rhombohedral YI3 in R-3 by r2SCAN+rVV10 and r2SCAN → hole polaron mass 1.9 m_e
orthorhombic Cu2CdGeSe2S2 in Fmm2 by HSE06 + SOC → undoped conductivity over relaxation time (600 K) 3.9e-05 ×10¹⁸ per Ω m s, undoped conductivity over relaxation time (900 K) 0.0036 ×10¹⁸ per Ω m s
rhombohedral Sr3MgIrO6 in R-3c by r2SCAN shifted to the HSE06 gap → direct absorption at 589 nm 23 per μm
cubic C(111)/CaCd2As2(0001) interface by r2SCAN+rVV10 with HSE06 band edges → valence offset (film less substrate) -0.22 eV, conduction offset (film less substrate) 4.18 eV
cubic double perovskite Ba2MgWO6, point defect Nb_W, growth conditions most conducive to defect formation by r2SCAN with HSE06 band edges → formation energy with Fermi level in mid gap -0.16 eV
HfS2 on BiTeI by r2SCAN+rVV10 with HSE06 band edges (remark: this method failed a lab check: barrier for holes) → hole barrier from the lower sheet into the upper 0.577 eV
tetragonal HgInAlTe4 in I-4 by r2SCAN+rVV10 → field gradient Vzz (Hg) 3.03 ×10²¹ V/m², field gradient's asymmetry (Hg) 0.00, quadrupole coupling size (Hg) 28.4 MHz, highest NQR line (Hg) 14.2 MHz
Pd2Si(10-10)/SrSiO3(10-1) by r2SCAN+rVV10 with HSE06 band edges (remark: this method failed a lab check: a barrier's change between two metals on one substrate) → electron barrier 1.84 eV, hole barrier 4.61 eV